r²SCAN on r²SCAN+rVV10 geometries run on Gd_Al substitutional defect at the 180° DW on (21-30) in wz-AlN, an IDB* with a kink every 2½ cells, whose step moves those kinks, charge 0, one defect per 82 Å² of wall (remark: not checked against measurements) finished: barrier for the wall to step through the defect (easier direction) = 0.802 eV, barrier for the wall to step through the defect (harder direction) = 0.840 eV, highest overall climb for the wall to pass the defect (easier direction) = 1.179 eV, highest overall climb for the wall to pass the defect (harder direction) = 1.207 eV, barrier for the same area of wall without the defect = 1.027 eV
scalar-relativistic LDA run on isolated neutral He–Ba atom pair, lowest electronic state found, classical scattering by the repulsive part of the potential, by centre-of-mass energy (remark: not checked against measurements) finished: momentum-transfer cross section (at 100 eV) = 2.02 Å², momentum-transfer cross section (at 300 eV) = 1.00 Å², momentum-transfer cross section (at 1000 eV) = 0.393 Å², momentum-transfer cross section (at 3000 eV) = 0.147 Å²
r²SCAN+rVV10//rev-vdW-DF2 run on adlayer of acac on Si-terminated PtSi(011) (axes b < a < c), 1.58 nm² cell, acac: acetylacetonate (remark: not checked against measurements; the surface itself rearranges; a forced packing, past saturation; may be too high, as it was run without spin) finished: mean formation energy per adsorbate (5.1 per nm², against CH4(g), H2O(g) and H2(g)) = 5.00 eV
PBEsol run on wurtzite ZnS doped with 25% Cd on the cation sites, stress-free, one quasi-random Zn36Cd12S48 cell (remark: not checked against measurements) finished: longitudinal sound speed along c at open circuit = 5.47 km/s
rev-vdW-DF2//r²SCAN+rVV10 run on SiH4 adsorption complex on an amorphous SiO2 surface carrying Si-CH3 groups (4.1 groups/nm²), coverage 0.69 per nm², intact (remark: not checked against measurements; one small patch, and a learned potential made the glass) finished: adsorption energy (negative if bound) = -0.30 eV
r²SCAN+rVV10 run on Mo(110) bearing 5.4 terrace Cl per nm², etch step *MoOCl3 + *Cl → MoOCl4(g) (the Mo is an adatom, and takes Cl from the terrace), 1.12 nm² cell (remark: the saddle may be that of another motion) finished: zero-point correction to the activation barrier = 0.00 eV
RPBE on r²SCAN geometries run on cubic Ru (No. 225), (111) coherent twin boundary, under 2% tensile biaxial strain in the plane (remark: not checked against measurements) finished: fault energy = -292 mJ/m²
HSE06 run on diamond cubic Si, arsenic-vacancy complex (As_Si–v_Si), charge 0, spin 1/2, about Cs symmetry, nucleus: Si with 4 Si at 2.36 Å, 5.92 Å from the atom with the most spin, mean of 2 alike finished: net spin on the atom (in its Voronoi cell) = 0.015 electrons, net s spin on the atom (in its PAW sphere) = 0.001 electrons, net p spin on the atom (in its PAW sphere) = 0.005 electrons
HSE06 run on single O adatom on 2% biaxially tensile-strained freestanding monolayer 2H-WS2 finished: most stable charge with Fermi level in mid gap = 0.00 e, only stable charge = 0.00 e
ωB97M-V//ωB97X-D3(BJ) run on gas-phase dissociative electron attachment e⁻ + Ti(NH2)2(NMe2)2 → Ti(NH2)2(NMe2) + NMe2⁻ (remark: not checked against measurements) finished: thermochemical threshold energy at 0 K = 2.63 eV
PBE0-D3(BJ)//ωB97X-D3(BJ) run on ligand-exchange pathway from GeCl4 + Al(C2H5)3 to GeCl3CH2CH3 + Al(C2H5)2Cl in the gas phase (remark: not checked against measurements) finished: activation enthalpy at 298 K (from separated reactants, singlet path) = 35.3 kJ/mol
r²SCAN-D4//ωB97X-D3(BJ) run on dissociative attachment process e + CrOF3 → O⁻ + CrF3 in the gas phase (remark: not checked against measurements) finished: thermochemical threshold energy at 0 K = 3.15 eV
PBEsol + Landauer transport run on hcp Ru(0001) – CsCl-type ScAl(110) heterointerface, listed from the bottom up, matched at 10:4 surface cells, strained by up to 0.9%, each crystal's close-packed rows turned from the last one's by 6° (remark: the same calculation in r2SCAN missed its lab check on sharp joins of pure metals; an idealized interface) finished: specific resistance = 2.73 fΩ m², mean electron reflection probability (incident from the lower Ru) = 86.1 %, mean electron reflection probability (incident from the upper ScAl) = 40.1 %, Landauer conductance per area = 0.2311 ×10¹⁵ S/m²
r²SCAN+rVV10//rev-vdW-DF2 run on NO on Mo/N-terminated β-Mo2N(001) (remark: the same calculation in rev-vdW-DF2 missed its lab check on binding energies) finished: harmonic free energy of adsorption at 10 Pa (200 °C) = -2.57 eV, harmonic free energy of adsorption at 10 Pa (300 °C) = -2.30 eV, harmonic free energy of adsorption at 10 Pa (400 °C) = -2.04 eV
optB88-vdW//rev-vdW-DF2 run on decomposition of surface-bound IrH(CO)2 to surface-bound Ir(CO)2 and hydrogen adatom on Ir(111) (remark: this method puts whole depositions too far uphill) finished: reaction energy (each species adsorbed separately) = 0.02 eV
r²SCAN+rVV10 run on Cu(100) bearing 5.9 terrace Cl per nm², etch step *CuCl + *Cl → CuCl2(g) (the Cu is an adatom, and takes Cl from the terrace), 1.01 nm² cell (remark: not checked against measurements) finished: activation barrier = 0.08 eV, reverse barrier (from the adsorbed products) = 0.33 eV